{"formula": "amorphous SiO₂ surface with 4.1 fluorine atoms per square nanometer", "case": "etch step (*O)2SiF2 + NF3(g) → (*O)SiF3 + *ONF2 (NF3 breaking the Si-O back bond), at the Si that starts bonded to F at 1.56, F at 1.58, O at 1.60 and O at 1.61 Å, whose 1.61 Å bond breaks, 1.45 nm² cell", "xc": "r2SCAN+rVV10", "remark": "one patch of a glass that a learned potential made; one site of one small amorphous model; the surface is metastable, as it has a lower form", "Si-F distance at the transition state (a bond that the reaction forms) [Å]": 1.70, "O-N distance at the transition state (a bond that the reaction forms) [Å]": 2.44, "F-N distance at the transition state (a bond that the reaction breaks) [Å]": 2.33, "Si-O distance at the transition state (a bond that the reaction breaks) [Å]": 1.71, "lower bound on the transition state's imaginary frequency [cm-1]": 231}
{"formula": "H/Ge(111) at a coverage of one H on every top-layer Ge atom", "case": "etch step (*Ge)SiCl3 + HF(g) → *GeH + SiCl3F(g) (HF breaking the last Si-Ge back bond), 1.25 nm² cell", "xc": "r2SCAN+rVV10", "Si-F distance at the transition state (a bond that the reaction forms) [Å]": 1.88, "Ge-H distance at the transition state (a bond that the reaction forms) [Å]": 1.81, "F-H distance at the transition state (a bond that the reaction breaks) [Å]": 1.22, "Si-Ge distance at the transition state (a bond that the reaction breaks) [Å]": 2.74, "lower bound on the transition state's imaginary frequency [cm-1]": 958}
{"formula": "H/Si(111) at a coverage of one H on every top-layer Si atom", "case": "etch step (*Si)3Si• + IF5(g) → (*Si)3SiF + IF4(g) (the dangling bond taking F from IF5), 1.15 nm² cell", "xc": "r2SCAN+rVV10", "Si-F distance at the transition state (a bond that the reaction forms) [Å]": 2.55, "F-I distance at the transition state (a bond that the reaction breaks) [Å]": 1.92}